When the reaction Ru(CH2)Cp(CO)2* → RuCp(CO)2* + CH2* on Ru(0001) is calculated with harmonic transition-state theory on rev-vdW-DF2 (remark: this method missed its lab check on barriers), the log10(k1/s⁻¹), forward step, T = 200 °C is 12.7, the log10(k1/s⁻¹), forward step, T = 300 °C is 12.7, the log10(k1/s⁻¹), forward step, T = 400 °C is 12.8 and the log10 of the backward rate constant in site⁻¹ s⁻¹ at 300 °C and unit coverages is 5.3.
We ran harmonic transition-state theory on optB88-vdW//rev-vdW-DF2 on the elementary step CH₃NC(CH₃)NC* + * → CH₂NC(CH₃)NC* + H* on Ir(111) (remark: the same calculation in rev-vdW-DF2 missed its lab check on barriers) and found that its log10(k1/s⁻¹), forward step, T = 200 °C is 7.4, its log10(k1/s⁻¹), forward step, T = 300 °C is 8.3, its log10(k1/s⁻¹), forward step, T = 400 °C is 9.0 and its log10 of the backward rate constant in site⁻¹ s⁻¹ at 300 °C and unit coverages is 4.7.
When the elementary step SiHCl₂* + * → SiHCl* + Cl* on Mo(321) is calculated with harmonic transition-state theory on r2SCAN+rVV10//rev-vdW-DF2 (remark: the same calculation in rev-vdW-DF2 missed its lab check on barriers), the log10(k1/s⁻¹), forward step, T = 200 °C is 12.3, the log10(k1/s⁻¹), forward step, T = 300 °C is 12.4, the log10(k1/s⁻¹), forward step, T = 400 °C is 12.4 and the log10 of the backward rate constant in site⁻¹ s⁻¹ at 300 °C and unit coverages is 1.7.
We ran harmonic transition-state theory on optB88-vdW//rev-vdW-DF2 on the elementary step CH₂CHCHCH₂* + * → CH₂CHCCH₂* + H* on Rh(211) (remark: the same calculation in rev-vdW-DF2 missed its lab check on barriers) and found that its log10(k1/s⁻¹), forward step, T = 200 °C is 3.0, its log10(k1/s⁻¹), forward step, T = 300 °C is 4.7, its log10(k1/s⁻¹), forward step, T = 400 °C is 5.9, its log10 of the backward rate constant in site⁻¹ s⁻¹ at 300 °C and unit coverages is 8.6 and its log10 γ at 300 °C, γ = reaction probability per gas-surface collision is 0.0.
When the reaction Ni(Me-amd)* → Ni* + Me-amd* on Ni-terminated δ-Ni2Si(100) (axes b < a < c) (Me-amd: N,N'-dimethylacetamidinate) is calculated with harmonic transition-state theory on r2SCAN+rVV10//rev-vdW-DF2 (remark: the same calculation in rev-vdW-DF2 missed its lab check on barriers), the log10(k1/s⁻¹), forward step, T = 200 °C is 7.9, the log10(k1/s⁻¹), forward step, T = 300 °C is 8.8, the log10(k1/s⁻¹), forward step, T = 400 °C is 9.4 and the log10 of the backward rate constant in site⁻¹ s⁻¹ at 300 °C and unit coverages is 10.3.
When the reaction CHOH* → HCO* + H* on Ni(111) is calculated with harmonic transition-state theory on RPBE//rev-vdW-DF2, the log10(k1/s⁻¹), forward step, T = 200 °C is 6.7, the log10(k1/s⁻¹), forward step, T = 300 °C is 7.9, the log10(k1/s⁻¹), forward step, T = 400 °C is 8.7 and the log10 of the backward rate constant in site⁻¹ s⁻¹ at 300 °C and unit coverages is 3.9.
When the reaction NH2NH* → NHNH* + H* on Mo/N-terminated β-Mo2N(001) is calculated with harmonic transition-state theory on r2SCAN+rVV10//rev-vdW-DF2 (remark: the same calculation in rev-vdW-DF2 missed its lab check on barriers), the log10(k1/s⁻¹), forward step, T = 200 °C is 5.5, the log10(k1/s⁻¹), forward step, T = 300 °C is 6.9, the log10(k1/s⁻¹), forward step, T = 400 °C is 7.8 and the log10 of the backward rate constant in site⁻¹ s⁻¹ at 300 °C and unit coverages is -1.0.
When the reaction Co(acac)* + H* → Co* + Hacac* on Co/Si-terminated CoSi(100) (Hacac: acetylacetone (enol), acac: acetylacetonate) is calculated with harmonic transition-state theory on rev-vdW-DF2 (remark: this method missed its lab check on barriers; the saddle is only one stage's, and another may be higher; DFT didn't follow the whole path), the lg(kf/s⁻¹) at 200 °C, site-normalised, unit coverages is -8.5, the lg(kf/s⁻¹) at 300 °C, site-normalised, unit coverages is -4.8, the lg(kf/s⁻¹) at 400 °C, site-normalised, unit coverages is -2.2 and the log10 of the backward rate constant in site⁻¹ s⁻¹ at 300 °C and unit coverages is 2.9.
When the reaction AlCpI* → AlI* + (Cp)* on Al-terminated γ-TiAl(110) is calculated with harmonic transition-state theory on r2SCAN+rVV10//rev-vdW-DF2 (remark: the same calculation in rev-vdW-DF2 missed its lab check on barriers; the slab's lower magnetic state isn't used), the log10(k1/s⁻¹), forward step, T = 200 °C is 8.2, the log10(k1/s⁻¹), forward step, T = 300 °C is 8.9, the log10(k1/s⁻¹), forward step, T = 400 °C is 9.5 and the log10 of the backward rate constant in site⁻¹ s⁻¹ at 300 °C and unit coverages is 10.5.
When the reaction HI* + Br* → HBr* + I* on W(110) is calculated with harmonic transition-state theory on RPBE//rev-vdW-DF2, the lg(kf/s⁻¹) at 200 °C, site-normalised, unit coverages is 10.1, the lg(kf/s⁻¹) at 300 °C, site-normalised, unit coverages is 10.4, the lg(kf/s⁻¹) at 400 °C, site-normalised, unit coverages is 10.7 and the log10 of the backward rate constant in site⁻¹ s⁻¹ at 300 °C and unit coverages is 9.9.
We ran harmonic transition-state theory on RPBE//rev-vdW-DF2 on SiH₃OCH(CH₂N(CH₃)₂)(CH₃)_ad → dmap_ad + SiH₃_ad at the (111) surface of NiSi₂ (Si-terminated) (dmap: 1-dimethylamino-2-propoxide) (remark: it probably has a faster way to split; the reactant is unbound in this method, so this means little) and found that its log10(k1/s⁻¹), forward step, T = 200 °C is 3.7, its log10(k1/s⁻¹), forward step, T = 300 °C is 5.1 and its log10(k1/s⁻¹), forward step, T = 400 °C is 6.1.
We ran harmonic transition-state theory on RPBE//rev-vdW-DF2 on dissociation of adsorbed AlBr₂I into AlBr₂* and I* on Al-terminated Al₃Ti(110) (remark: no saddle was found on the path) and found that its log10(k1/s⁻¹), forward step, T = 200 °C is 12.7, its log10(k1/s⁻¹), forward step, T = 300 °C is 12.9, its log10(k1/s⁻¹), forward step, T = 400 °C is 13.0, its log10 of the backward rate constant in site⁻¹ s⁻¹ at 300 °C and unit coverages is 11.7 and its log10 γ at 300 °C, γ = reaction probability per gas-surface collision is 0.0.